We ran PBEsol on trigonal gallium aluminum antimonide Ga₅AlSb₆ in P31m and found that its cell volume per atom is 29 Å3/atom. We ran HISS+SOC on hexagonal intermetallic TiPtGa in P6₃/mmc and found that its cell volume per atom is 15 Å3/atom.